When Na replacing Ba in CaBa2S3 (space group P-3m1, No. 164) (1/8 substitution) is calculated with PBEsol+D3(BJ) (remark: doubtful: the moment doesn't fit the electron count, so bands are partly filled on this k-mesh), the net magnetic moment of the simulation cell (spin only) is 0.665 μB and the maximum local spin moment is 0.043 μB.

When In replacing Ge in Sn2Fe3Ge (space group P6/mmm, No. 191) (1/6 substitution) is calculated with SCAN+rVV10 (remark: not the ground state; doubtful), the net magnetic moment of the simulation cell (spin only) is 42.23 μB.

We ran LDA on Si replacing Al (site 5 of 6) in ordered In0.125Ga0.125Al0.75N (space group P3m1, No. 156) (Si doping level: 16.7%) (remark: doubtful) and found that its net magnetic moment of the simulation cell (spin only) is 0.192 μB and its maximum local spin moment is 0.050 μB.

When a neutral Al-site vacancy (site 1 of 2) in ordered AlTa0.5Nb0.5O4 (space group Cm, No. 8) (36-atom simulation cell) is calculated with LDA, the net magnetic moment of the simulation cell (spin only) is 3 μB and the maximum local spin moment is 0.632 μB.

When In replacing Si in langasite-type Sr3Fe3Si2NbO14 (1/6 substitution) is calculated with r²SCAN (remark: not the ground state), the net magnetic moment of the simulation cell (spin only) is 44 μB and the maximum local spin moment is 3.845 μB.

We ran DD-RSH-CAM on a neutral P-site vacancy (next to 1 B) in Al2Ga3B3P8 (space group P222, No. 16) (32-atom simulation cell) (remark: doubtful) and found that its net magnetic moment of the simulation cell (spin only) is 0.500 μB and its maximum local spin moment is 0.057 μB.

When Sn replacing P (site 3 of 5) in ordered In0.75Al0.25P0.625As0.375 (space group P1, No. 1) (1/10 substitution) is calculated with r2SCAN+D3(BJ)-ATM (remark: doubtful), the net magnetic moment of the simulation cell (spin only) is 0.297 μB and the maximum local spin moment is 0.048 μB.

We ran HSEsol on Ge replacing As (site 1 of 4) in In4CdAs4Se (space group R3m, No. 160) (1/16 substitution) (remark: doubtful) and found that its net magnetic moment of the simulation cell (spin only) is 0.000 μB and its maximum local spin moment is 0.000 μB.

When a neutral Tl interstitial in ThTl2F6 (space group P-62m) (27-atom cell) is calculated with BEEF-vdW (remark: doubtful: the k-mesh, or the interpolation on it, may be too coarse), the net magnetic moment of the simulation cell (spin only) is 0.331 μB and the maximum local spin moment is 0.040 μB.

We ran r2SCAN+rVV10 on a neutral Ga-on-Cr antisite in GaCrMgS4 (space group Imma, No. 74) (28-atom simulation cell) and found that its net magnetic moment of the simulation cell (spin only) is 9 μB and its maximum local spin moment is 2.872 μB.

When P replacing S in MnCd4S4Se (space group I-4, No. 82) (P doping level: 25%) is calculated with PBEsol, the net magnetic moment of the simulation cell (spin only) is 4 μB and the maximum local spin moment is 3.477 μB.

We ran r2SCAN+rVV10 on a neutral Li interstitial defect in MnAt2 (space group C2/m, No. 12) (36-atom simulation cell) (remark: doubtful) and found that its net magnetic moment of the simulation cell (spin only) is 0.000 μB and its maximum local spin moment is 4.621 μB.

We ran MS2 on Fe replacing Ta in M-TaYO4 (1/4 substitution) and found that its net magnetic moment of the simulation cell (spin only) is 3 μB and its maximum local spin moment is 2.066 μB.

We ran rVV10 on Br replacing Se (site 3 of 5) in ordered HfSnS1.5Se2.5 (space group P3m1, No. 156) (1/15 substitution) (remark: doubtful) and found that its net magnetic moment of the simulation cell (spin only) is 0.388 μB and its maximum local spin moment is 0.061 μB.

We ran PBEsol on Er replacing Pb in galena (PbS) (space group Fm-3m, No. 225) (1/16 substitution) and found that its net magnetic moment of the simulation cell (spin only) is 2.031 μB and its maximum local spin moment is 2.422 μB.

We ran r2SCAN+rVV10 on a neutral Al interstitial in TlMnAlF6 (space group P312) (27-atom cell) and found that its net magnetic moment of the simulation cell (spin only) is 14 μB and its maximum local spin moment is 4.395 μB.